compound, symmetry, system, theory, result
Pt₄Ni₅, I4/mmm, "+1.6% biaxial strain in the (001) plane, other dimensions held", MEAM (force field), "energy relative to the unstrained cell 9.204 meV/atom; mean in-plane stress, positive in tension 6.907 GPa"
CoNi₆Cu₅, Immm, -, PBEsol, energy of formation 0.1 eV/atom
MoPd₄, I4/m, "+3% biaxial strain in the (001) plane, other dimensions held", r2SCAN, "density of states within about 0.2 eV of the Fermi level 0.828 states/eV per atom; energy relative to the unstrained cell 34.52 meV/atom; mean in-plane stress, positive in tension 11.45 GPa"
Sr₃BiO₆, R3̄, +0.5% uniaxial strain along [0001], r2SCAN, mean transverse strain -0.098 %